Computed values

Task: estimate the DFT-LDA result for MoNa₂F₅ (P4/mmm, #123) (remark: not the ground state).
Answer: largest spin moment on one atom 1.946 μB